Crystal & Symmetry & Theory & R2SCAN gap with the coupling [eV] \\
\hline
hexagonal BiF$_3$ & P6$_3$/mmc & r²SCAN + SOC & 4.78 \\
orthorhombic ordered InI$_{0.25}$Br$_{0.75}$ & Cmmm & r²SCAN + SOC & 1.02 \\